DFT results

Ca-Co-Ni-Ga compound CaCoNi<sub>2</sub>Ga<sub>4</sub> (space group #166), (11-20) surface plane, slab thickness = 10.0 Å; r2SCAN meta-GGA; surface energy per unit area 1.3 J/m2
Se<sub>2</sub>Te<sub>4</sub>W<sub>3</sub> (space group #156), As-on-Se substitution (site 2 of 2), substituted fraction x = 1/8; r2SCAN meta-GGA (remark: doubtful: it includes the strain energy of another functional's geometry); substitution energy E<sub>sub</sub> 1.4 eV
Au4Cu5Zn (space group C2/m); PET-OMAD-S (machine-learned potential); mean atomic volume 14 Å³ per atom
BaMnWO<sub>6</sub> (barium manganese tungsten oxide) (space group #149); SevenNet-l3i5 (machine-learned potential); arithmetic mean of the Voigt and Reuss shear moduli 36.74 GPa; E<sub>Hill</sub> 96.42 GPa; C<sub>11</sub> 172.0 GPa; C<sub>12</sub> 80.41 GPa; C<sub>13</sub> 46.11 GPa; C<sub>33</sub> 111.9 GPa
Co-Ni-Au-Sn compound CoNi<sub>2</sub>Au<sub>3</sub>Sn<sub>6</sub> (space group #12); HSE06 hybrid DFT; bulk modulus 112 GPa
In<sub>3</sub>Ga<sub>3</sub>Al<sub>2</sub>P<sub>8</sub> (indium gallium aluminum phosphide) (space group #25), neutral vacant Al site (site 1 of 2), 64-atom cell, chemical potentials of the pure elements; DFT (PBEsol); ΔE<sub>f</sub> 4.8 eV
Cr<sub>4</sub>AuGaC<sub>2</sub> (chromium gold gallium carbide) (space group #187), B-on-C substitution, substituted fraction x = 1/8; r2SCAN meta-GGA (remark: doubtful); spin polarization near E<sub>F</sub> 28.61 %; M<sub>tot</sub> per cell 10.64 Bohr magnetons; highest spin magnetic moment among all atomic sites 2.072 Bohr magnetons
SrBi2ZrO6 (space group R3); DFT (PBEsol); effective mass of electrons 0.85 m_0
Ag2SiAs2 (space group I-42d), (110) surface, 9.6 Å film; HSE06 hybrid DFT; electron affinity 3.8 eV
Ca<sub>3</sub>RhIn<sub>3</sub>Ge<sub>2</sub> (calcium rhodium indium germanide) (space group #189), (10-10) surface plane, slab thickness = 19.0 Å; r2SCAN+D3(BJ); workfunction 3.2 eV
Ta-Mo-Pt compound Ta<sub>5</sub>Mo<sub>4</sub>Pt (space group #123), (101) surface plane, slab thickness = 6.3 Å; HSE06 hybrid DFT; workfunction 3.6 eV
BiGe<sub>2</sub>O<sub>7</sub>Sb (space group #5); SG4; hole eff. mass (directional harmonic avg.) 1.318 m_0